Calculated properties

Q: What does rVV10 give for Hf2ZrV2Se10 (space group C2/m, no. 12)?
A: The volume is 23.9 Å³/atom.

Q: What does GGA-PBEsol give for ScNi2Ge2 (space group I4/mmm, no. 139)?
A: The volume is 14.7 Å³/atom.